DFT results

LaScBr4Cl2 (space group Pm), +0.75% uniaxial strain along [001] | DFT-LDA (remark: doubtful) | hole conductivity effective mass (directional harmonic mean): 2.370 m₀
monoclinic Ga3AlP3As (space group No. 8) | PBEsol+D3(BJ) | hole conductivity effective mass (directional harmonic mean): 0.221 m₀
tetragonal In2GaAl3P6 (space group No. 115), (110) in-plane biaxial strain of -3% | DFT (PBEsol) | hole conductivity effective mass (directional harmonic mean): 0.259 m₀ | E_strain: 14.91 meV per atom | average in-plane normal stress (+ tensile, − compressive): -3.749 GPa
tetragonal LaYAl2O6 (space group No. 121), -1.2% axial strain in the [100] direction | DFT (PBE) | hole conductivity effective mass (directional harmonic mean): 0.999 m₀
monoclinic Cd2HfSiN4 (space group No. 7) | DFT (PBE) (remark: doubtful) | hole conductivity effective mass (directional harmonic mean): 1.603 m₀
Sr5SnO6, two-dimensional crystal | r2SCAN meta-GGA | hole conductivity effective mass (directional harmonic mean): 2.503 m₀
monoclinic Al2TaVO8 (space group No. 3) | r2SCAN+rVV10 (remark: doubtful) | hole conductivity effective mass (directional harmonic mean): 1.246 m₀
tetragonal SrPbTi2O6 (space group No. 123), (001) in-plane biaxial strain of -3% | r2SCAN+rVV10 | hole conductivity effective mass (directional harmonic mean): 0.712 m₀ | E_strain: 30.05 meV per atom | average in-plane normal stress (+ tensile, − compressive): -13.94 GPa